formula  space group  case  theory  result
Ba5LaPt4  #12  -  r²SCAN  elastic stiffness constant C11 52.7 GPa; elastic stiffness constant C12 15.3 GPa; elastic stiffness constant C13 12.6 GPa; elastic stiffness constant C22 50.3 GPa; elastic stiffness constant C23 20.5 GPa; elastic stiffness constant C33 35.1 GPa
Y8NiAu2  #12  -  r²SCAN  mean Y Bader volume 21.3 Å^3; mean Ni Bader volume 39.5 Å^3; mean Au Bader volume 41.9 Å^3
La2Ru2Sn  #15  -  r²SCAN  C_abs/V of a small sphere in water (400–700 nm) 12 μm²/μm³; C_abs/V of a small sphere in water (700–1350 nm) 3.6 μm²/μm³
In(O2)F4  #12  -  r2SCAN+rVV10  average QTAIM charge of In 2.23 e; average QTAIM charge of O 0.27 e; average QTAIM charge of F -0.69 e
Ti2NiZn  #123  -  r²SCAN  Re εr at 633 nm wavelength 3.8; imaginary part of the dielectric function at 633 nm 18
Y2RuPt3Al4  P-4m2  -  r²SCAN  DOS(EF) (with SOC) 0.46 per eV per atom; cohesive energy Ec including the spin-orbit interaction 5.49 eV per atom
C22H28MgN2O10  #2  -  r2SCAN+rVV10  E_form -0.5 eV per atom
ordered LaPd2Sn0.5Si1.5  #115  Sn-119 Mossbauer data  r²SCAN  Sn isomer shift relative to CaSnO3 or SnO2 1.76 mm/s; Sn quadrupole splitting 1.50 mm/s; Sn-site Vzz -18.1 ×10²¹ V/m²; asymmetry parameter of the electric field gradient at Sn 0.00
Ca2MgScSe4  #10  -  r²SCAN  Mg-site Vzz 0.19 ×10²¹ V/m²; asymmetry parameter of the electric field gradient at Mg 0.63; absolute value of eQV_zz/h at the magnesium nucleus 0.920 MHz; highest nuclear quadrupole resonance frequency of magnesium 0.259 MHz; Sc-site Vzz 0.62 ×10²¹ V/m²; asymmetry parameter of the electric field gradient at Sc 0.62
NaTlBe2F6  #15  -  r2SCAN shifted to the HSE06 gap  RI (long-wavelength limit) 1.53; electronic part of the relative permittivity (εel) 2.34; n(589 nm) 1.54; Δn (long-wavelength limit) 0.013; birefringence Δn at 589 nm 0.014; Abbe coefficient 49
CaVSeO6  P-31c  -  r²SCAN  calculated band gap Eg 0.8 eV
SrTaNbIr2  #119  -  r²SCAN  Nb–Ir nearest-neighbor distance 2.59 angstrom; Ta–Ir nearest-neighbor distance 2.59 angstrom; Sr–Ir nearest-neighbor distance 3.45 angstrom